Q: What does DFT-PBEsol give for ordered PbSe0.6Te0.4 (C2/m) (+1% isotropic strain within the (001) plane)?
A: The longest center-to-vertex distance in the Se coordination polyhedron is 3.115 Å and the lattice strain Δd/d_0 of the (001) planes is -0.761 %.

Q: What does DFT (r2SCAN) give for Cu6SeS5 (Cm) (-0.8% isotropic strain within the (010) plane)?
A: The longest center-to-vertex distance in the Se coordination polyhedron is 2.363 Å and the lattice strain Δd/d_0 of the (010) planes is 0.733 %.

Q: What does DFT-PBE give for Cd8SSeTe6 (Pmm2) (-1% isotropic strain within the (100) plane)?
A: The longest center-to-vertex distance in the Se coordination polyhedron is 2.709 Å and the lattice strain Δd/d_0 of the (100) planes is 0.896 %.

Task: estimate the DFT (r2SCAN) result for Mg2Cd2SeTe3 (Cm) (ε_[001] = +1.6%, uniaxial).
Answer: longest center-to-vertex distance in the Se coordination polyhedron 2.713 Å and strain averaged over the two transverse directions -0.527 %

Q: What does PBE+D3(BJ) give for PtSSe (C2/m) (-1.6% isotropic strain within the (001) plane)?
A: The longest center-to-vertex distance in the Se coordination polyhedron is 2.517 Å and the lattice strain Δd/d_0 of the (001) planes is 0.135 %.

Q: What does rev-vdW-DF2 give for Ge2SSe (Pmn21)?
A: The longest center-to-vertex distance in the Se coordination polyhedron is 2.594 Å.

Task: estimate the PBE+D3(BJ) result for WMoSe2Te2 (P21/m) (ε_[100] = +0.75%, uniaxial).
Answer: longest center-to-vertex distance in the Se coordination polyhedron 2.551 Å and strain averaged over the two transverse directions -0.263 %

Q: What does PBE+D3(BJ) give for SnGeS2Se2 (Pm) (ε_[001] = +2.4%, uniaxial)?
A: The longest center-to-vertex distance in the Se coordination polyhedron is 2.706 Å and the strain averaged over the two transverse directions is -0.754 %.

Q: What does PBE+D3(BJ) give for ordered W0.5Mo0.5Se2 (C2/m) (ε_[010] = -3%, uniaxial)?
A: The longest center-to-vertex distance in the Se coordination polyhedron is 2.541 Å and the strain averaged over the two transverse directions is 0.508 %.

Q: What does PBE+D3(BJ) give for HfZr2TaSe8 (P2/m) (ε_[001] = -1.2%, uniaxial)?
A: The longest center-to-vertex distance in the Se coordination polyhedron is 2.676 Å and the strain averaged over the two transverse directions is 0.100 %.

Q: What does DFT-PBEsol give for BiSb3Se2Te4 (Cm) (+0.8% biaxial strain in the (001) plane)?
A: The longest center-to-vertex distance in the Se coordination polyhedron is 3.095 Å and the lattice strain Δd/d_0 of the (001) planes is -0.631 %.

Task: estimate the PBE+D3(BJ) result for ordered MoS1.75Se0.25 (Pm) (ε_[010] = +2.25%, uniaxial).
Answer: longest center-to-vertex distance in the Se coordination polyhedron 2.530 Å and strain averaged over the two transverse directions -0.423 %